[rMS-RPBEl] InMg9Sn2 [P4/mmm, no. 123], Pb_{In}, 1-in-4 replacement: N(E) within ~0.4 eV of EF = 0.388 states/eV per atom
[BEEF-vdW] La2YGaN [P4/mmm], neutral Y vacancy, 30-atom cell: N(E) within ~0.4 eV of EF = 0.592 states/eV per atom
[r2SCAN] Pd2Ge [P31m], Ga substituting for Pd (11-fold site), 1 in 18: N(E) within ~0.4 eV of EF = 0.210 states/eV per atom
[PBEsol] MgTaTi [P4/nmm, no. 129], Al_{Mg}, 25% Al substitution: N(E) within ~0.4 eV of EF = 0.966 states/eV per atom
[HSE06] AuPSr [Immm, no. 71] (remark: doubtful): N(E) within ~0.4 eV of EF = 0.072 states/eV per atom
[PBEsol] SnTi2 [Cmcm, no. 63]: N(E) within ~0.4 eV of EF = 1.091 states/eV per atom
[r2SCAN] BIr2LaZn2 [P4/mmm, no. 123], Y_{La}, 1-in-4 replacement: N(E) within ~0.4 eV of EF = 0.265 states/eV per atom
[PBEsol] Au6Ga4Sr [P-6m2, no. 187], Sn_{Ga} (9-fold site), 1-in-12 replacement: N(E) within ~0.4 eV of EF = 0.329 states/eV per atom
[HSE06] CrNb2 [I4/mmm, no. 139], neutral Nb_{Cr}, 27-site supercell: N(E) within ~0.4 eV of EF = 0.827 states/eV per atom
[r2SCAN+SOC] HfN8Nb5Ta2 [P1, no. 1], neutral Va_{N} (site 2 of 8), 32-site supercell: N(E) within ~0.4 eV of EF = 0.258 states/eV per atom
[BEEF-vdW] Co20FePd9 [P31m, no. 157]: N(E) within ~0.4 eV of EF = 1.026 states/eV per atom, spin polarization P close to the Fermi level = -69.62 %, maximum local spin moment = 2.942 μ_B
[r2SCAN+SOC] AlAu5Cu4 [P4/mmm, no. 123], Cd_{Au} (next to 2 Au and 8 Cu), 1-in-20 replacement: N(E) within ~0.4 eV of EF = 0.281 states/eV per atom
[r2SCAN] Hf15Ir8Ti [R-3m, no. 166]: N(E) within ~0.4 eV of EF = 0.806 states/eV per atom
[HSE12s] Bi3Zr4 [I-43d, no. 220]: N(E) within ~0.4 eV of EF = 0.655 states/eV per atom
[SOGGA] HfMnPd6 [P6_3/mmc, no. 194]: N(E) within ~0.4 eV of EF = 0.701 states/eV per atom, spin polarization P close to the Fermi level = 15.43 %, maximum local spin moment = 3.754 μ_B
[r2SCAN] NOTi4 [I4_1md, no. 109]: N(E) within ~0.4 eV of EF = 0.525 states/eV per atom
[r2SCAN] Ba2EuNbO6 [I4/m] (remark: doubtful: the run may have ended in a false, metastable or unconverged electronic or spin state): N(E) within ~0.4 eV of EF = 0.291 states/eV per atom, maximum local spin moment = 5.987 μ_B
[HSE06] GeSi7Ti3V [P2, no. 3], neutral Va_{Ti} (next to 10 Si), 36-site supercell: N(E) within ~0.4 eV of EF = 0.315 states/eV per atom
[optB88-vdW] Hf2N4NbV [P3m1, no. 156], O_{N} (next to 3 Nb and 3 V), 1-in-16 replacement: N(E) within ~0.4 eV of EF = 0.410 states/eV per atom
[optPBE-vdW] SrPd2SiAs [I4mm], neutral As vacancy, 25-atom cell: N(E) within ~0.4 eV of EF = 0.487 states/eV per atom
[HSE12s] CrMoTa4 [P4/mmm, no. 123]: N(E) within ~0.4 eV of EF = 0.853 states/eV per atom
[HSE12] In4IrLa [Pmma, no. 51], neutral Va_{Ir}, 24-site supercell (remark: doubtful: the average over energy may be far from the value at the Fermi level itself, and can even change the other way): N(E) within ~0.4 eV of EF = 0.294 states/eV per atom
[r2SCAN] BaAuIn3 [I4mm], neutral Au-on-In antisite (5-fold site), 25-atom cell: N(E) within ~0.4 eV of EF = 0.432 states/eV per atom
[HSE06] TiNi2Si6 [P-3m1], Hf substituting for Ti, 1 in 4: N(E) within ~0.4 eV of EF = 0.282 states/eV per atom